Calculated properties

1. Sc3ZrN (P-3m1): r2SCAN meta-GGA cell volume per atom 19 Å^3/atom